First-principles data

Q: What does DFT (PBEsol) give for MgSr2Se3 [No. 71] (fixed Ca2MgSe3 cell)?
A: The energy at which optical absorption first reaches 10 per micrometre is 2.810 eV, the reflectivity at 589 nm is 23.56 %, the refractive index at 589 nm is 2.886, the optical extinction coefficient at a wavelength of 589 nm is 0.000, the refractive index at 193 nm is 2.443 and the optical extinction coefficient at a wavelength of 193 nm is 1.984.

Task: estimate the r²SCANh result for NaAgF2 [P63/mmc].
Answer: energy at which optical absorption first reaches 10 per micrometre 5.601 eV, reflectivity at 589 nm 5.211 %, refractive index at 589 nm 1.592, optical extinction coefficient at a wavelength of 589 nm 0.000, refractive index at 193 nm 1.842 and optical extinction coefficient at a wavelength of 193 nm 0.420

Task: estimate the LAK result for Pb6SiO8 [No. 216].
Answer: energy at which optical absorption first reaches 10 per micrometre 3.456 eV, reflectivity at 589 nm 15.39 %, refractive index at 589 nm 2.291, optical extinction coefficient at a wavelength of 589 nm 0.000, refractive index at 193 nm 1.563 and optical extinction coefficient at a wavelength of 193 nm 1.475

Q: What does hybrid DFT (HSE06) give for CaHgF4 [P4/mmm]?
A: The energy at which optical absorption first reaches 10 per micrometre is 5.937 eV, the reflectivity at 589 nm is 4.465 %, the refractive index at 589 nm is 1.536, the optical extinction coefficient at a wavelength of 589 nm is 0.000 and the refractive index at 193 nm is 1.779.